According to DFT-r2SCAN, SrGaSn(10-14) surface [P6_3/mmc] has a surface energy of 0.6 J m⁻².
According to DFT-r2SCAN, Mg2Pt(211) surface [I4/mcm] has a surface energy of 1.2 J m⁻².
At the DFT-r2SCAN level, the (10-1) surface of Ag16In8B8OS31 [P1] shows a surface energy of 0.3 J m⁻².
At the DFT-r2SCAN level, YAl31Sb16P16(210) surface [C2] shows a surface energy of 0.8 J m⁻².
According to DFT-r2SCAN, the (100) surface plane of Ca3Ga2Ge4O14 (calcium gallogermanate) [C2] has a surface energy of 0.9 J m⁻².
According to DFT-r2SCAN, Mn4Fe3Al2(023) surface [P-1] (remark: perhaps lowered by a distortion) has a surface energy of 1.9 J m⁻².
According to DFT-r2SCAN, the (111) surface of TaNbMo [Fmm2] has a surface energy of 2.9 J m⁻².
According to DFT-r2SCAN, AgZn2InTe4(110) surface [I-4] has a surface energy of 0.4 J m⁻².
According to DFT-r2SCAN, Ta3Nb2B6(101) surface [Cmmm] has a surface energy of 3.1 J m⁻².
According to DFT-r2SCAN, TlCu3Te3(0001) surface [R-3] has a surface energy of 0.1 J m⁻².
According to DFT-r2SCAN, ZnGaAlO4(110) surface [Imma] has a surface energy of 1.5 J m⁻².
At the DFT-r2SCAN level, the (01-12) surface of PdRhO2 [R-3m] shows a surface energy of 1.2 J m⁻².
At the DFT-r2SCAN level, NiPt3Si4(210) surface [P2_1/m] (spin polarisation off) shows a surface energy of 1.4 J m⁻².
At the DFT-r2SCAN level, the (10-1) surface of wollastonite (CaSiO3) [P-1] shows a surface energy of 0.9 J m⁻².
At the DFT-r2SCAN level, the (101) surface plane of VSbO4 (vanadium antimonate) [I4_1md] (remark: may be polar) shows a surface energy of 1.0 J m⁻².
According to DFT-r2SCAN, MgPt3O6(021) surface [Cmmm] has a surface energy of 1.4 J m⁻².
According to r²SCAN+rVV10, the (100) surface of Li2CdSnSe4 [Pna21] has a surface energy of 0.4 J m⁻².
At the DFT-r2SCAN level, Ag2Zn(CO3)2(01-15) surface [R-3] shows a surface energy of 0.4 J m⁻².
According to DFT-r2SCAN, CeFe4Al8(211) surface [I4/mmm] has a surface energy of 1.8 J m⁻².
At the r²SCAN+rVV10 level, the (010) surface of Rb2Pb2Te3 [Pnma] shows a surface energy of 0.3 J m⁻².
At the DFT-r2SCAN level, BiGa2Se4(101) surface [P4/nnc] shows a surface energy of 0.4 J m⁻².
According to DFT-r2SCAN, Th3P4-type trizirconium tetranitride(310) surface (remark: may be polar) has a surface energy of 2.3 J m⁻².
According to r²SCAN+rVV10, ScInSe3(10-17) surface [R3m] has a surface energy of 0.6 J m⁻².
According to DFT-r2SCAN, GdCo3B2(11-21) surface [P6/mmm] has a surface energy of 2.3 J m⁻².